Crystal  System  Functional  Remark  Result
regular Si-O bond near the SiO2/4H-SiC(11-20) interface  0.2 Å into the 4H-SiC from interface 1, total charge 0, reaction: Si-O + H2O → Si-OH + H-O  RPBE  one path at one site in one model; may include a change elsewhere in the stack; not checked against measurements  ΔE‡ (forward) 3.55 eV
SiO2 on Si0.5Ge0.5(001) pseudomorphic to Si  Si dangling bond (backed by two Si and one Ge, a centre of the Pb family) near the interface, 0.9 Å into the Si0.5Ge0.5 from interface 1, total charge 0, reaction: Si-Cl + H2O → Si-OH + HCl  HISS  one path at one site in one model; not checked against measurements  ΔE‡ (forward) 0.71 eV; reverse energy barrier 0.27 eV; reaction energy 0.43 eV
an O vacancy near the interface of GeO2 on Ge(001)  2.1 Å into the amorphous GeO2 from interface 1, total charge 0, reaction: Ge-Ge + H2O → Ge-OH + H-Ge  RPBE  one path at one site in one model; not checked against measurements  ΔE‡ (forward) 1.48 eV; reverse energy barrier 0.66 eV; reaction energy 0.81 eV
SiO2 on Si0.75Ge0.25(110) pseudomorphic to Si  Si dangling bond (backed by three Si, a centre of the Pb family) near the interface, 0.9 Å into the Si0.75Ge0.25 from interface 1, total charge 0, reaction: Si-H + H2O → Si-OH + H2  RPBE  one path at one site in one model; not checked against measurements  ΔE‡ (forward) 1.49 eV; reverse energy barrier 1.83 eV; reaction energy -0.35 eV